Computed values

| crystal | symmetry | system | theory | result |
|---|---|---|---|---|
| hexagonal ZrCuIn | #186 | - | DFT-HSE06 | incompressibility 107 GPa |
| hexagonal LaFBr2 | #194 | +1.5% uniaxial strain parallel to [11-20] | r2SCAN+rVV10 | strain energy 1.370 meV/atom; stress along the uniaxial loading direction (positive for tension) 1.085 GPa |